Calculated properties

Compound; Case; Functional; Remark; Result
pristine (10-10) face of GaN; ordered monolayer of the thiol C8H18S (R-SH → RS* + H*, R = octyl, H* on a surface anion), coverage 2.43 molecules nm⁻², 2 per surface cell; rev-vdW-DF2; -; "no. of gauche bonds in tails 0 per cell; mean number of adsorbate–substrate bonds 1.5 per molecule; mean molecule–substrate sulfur–gallium bond distance 2.42 Å"
the gas-phase reaction GaEt3(NCMe) → GaEt3 + MeCN; NCMe: acetonitrile; ωB97M(2)//PBE0-D3(BJ); this method missed its lab check; bond dissociation energy at 298 K (as an enthalpy) 46.7 kJ/mol
an As dangling bond (backed by one As, one Ga and one In) with O in place of the As near the interface of Al2O3 on As-terminated In0.5Ga0.5As(001); 0.9 Å into the In0.5Ga0.5As from interface 1, the upper As-terminated (001) face of In0.5Ga0.5As against Al2O3; DFT (r2SCAN); "one site in one model; one charge is only metastable; the defect moves or rebonds away from this site; its depth differs with its charge; the same calculation in HSE06 missed its lab check"; (+2/+1) charge transition level above the VBM of In0.5Ga0.5As -1.42 eV
wurtzite Al0.67Sc0.33N with La on 8.33% of the cation sites; (0001) film at -2% biaxial strain, one quasi-random Al28Sc16La4N48 cell, single domain; DFT (LDA); not checked against measurements; "stiffness coefficient C11 259 GPa; stiffness coefficient C12 149 GPa; stiffness coefficient C13 126 GPa; stiffness coefficient C33 233 GPa; stiffness coefficient C44 66 GPa"